DFT results

Cu13Ge2 (No. 2), Ne at an interstitial site; r2SCAN meta-GGA; volume that one added Ne atom takes up 22.9 Å³; change of the cell's net moment with one Ne atom added 0.00 μB
YSi3 (No. 139), Ne at an interstitial site; r2SCAN meta-GGA; volume that one added Ne atom takes up 20.5 Å³; change of the cell's net moment with one Ne atom added 0.00 μB
Nb2Te3 (No. 12), Ne at an interstitial site; r2SCAN+rVV10; volume that one added Ne atom takes up 91.0 Å³; change of the cell's net moment with one Ne atom added 0.00 μB
Ni2B (No. 140), Ne at an interstitial site; r2SCAN meta-GGA; volume that one added Ne atom takes up 22.2 Å³; change of the cell's net moment with one Ne atom added 0.00 μB